First-principles data

We ran rev-vdW-DF2 on the reaction CH3C(O)2CC(CH)O* → CH3C(O)O* + CHC(C)O* on Ru(10-15) and found that its breaking C–C bond length in the transition state is 2.16 Å, its modulus of the imaginary harmonic frequency of the transition structure on a rigid slab is 440 cm^-1, its q_ads(TS), net Bader charge is -1.78 e and its ZPE correction to E_a,fwd is -0.05 eV.
We ran rev-vdW-DF2 on the reaction CCCC* → CCC* + C* on Ir(111) and found that its breaking C–C bond length in the transition state is 2.05 Å, its modulus of the imaginary harmonic frequency of the transition structure on a rigid slab is 394 cm^-1, its q_ads(TS), net Bader charge is -1.04 e and its ZPE correction to E_a,fwd is -0.08 eV.